| Crystal | Symmetry | Functional | Result |
|---|---|---|---|
| Cs2NpNb3O12 | R-3m | DFT (r2SCAN) | mean Bader charge (Cs) 0.92 e; mean Bader charge (Np) 2.98 e; mean Bader charge (Nb) 2.92 e; mean Bader charge (O) -1.13 e |
| Rb2CuV2O12P2 | P21/c | r2SCAN+U | mean Bader charge (Rb) 0.91 e; mean Bader charge (Cu) 1.29 e; mean Bader charge (V) 2.28 e; mean Bader charge (P) 3.88 e; mean Bader charge (O) -1.29 e |